DFT results

We ran r²SCAN+rVV10 on K2Ni(C4O2S2)2·2H2O in P21/c and found that its electron effective mass for density of states calculations is 12 m_0, its effective density of states in the conduction band at room temperature is 1.1e+21 cm^-3, its energy difference between the first and second conduction bands is 0.00 eV, its mh is 4.7 m_0, its valence-band density-of-states effective mass is 4.3 m_0 and its effective density of states in the valence band at room temperature is 2.3e+20 cm^-3.

When YRhIr in Imma is calculated with r²SCAN, the plasma energy ħω_p is 2.97 eV, the rms electron group velocity at EF is 3.52 ×10⁵ m/s, the bulk resistivity × electron mean free path is 21.0 ×10⁻¹⁶ Ω m², the smallest principal plasma frequency is 2.90 eV, the maximum plasma frequency is 3.04 eV and the product of bulk resistivity and mean free path (ρ0λ) along the optimal axis is 19.9 ×10⁻¹⁶ Ω m².